According to rVV10, a two-dimensional crystal of monoclinic HfSSe₃Sn (space group Pm) (1 layer) (remark: doubtful) has a work function Φ of 6.04 eV.
According to PBEsol, a (101̄0)-oriented slab of Ba₂MnSe₆Ti (about 12 Å thick) (remark: not the ground state) has a work function Φ of 4.08 eV.